{"compound": "(1 1 2) FeAl₂Ge surface", "space_group": "P4₂/mnm", "method": "r²SCAN", "surface formation energy [J/m2]": 1.32}
{"compound": "(2 0 1) MgVO₂ surface", "space_group": "P2/c", "method": "r²SCAN", "surface formation energy [J/m2]": 1.61}
{"compound": "Ag4TaSb3O12", "space_group": "R3m", "system": "(01-15) surface", "method": "r²SCAN", "remark": "may be polar", "surface formation energy [J/m2]": 1.22}
{"compound": "(1 1 0) NaAlTe₂ surface", "space_group": "Pmc2₁", "method": "r²SCAN", "surface formation energy [J/m2]": 0.25}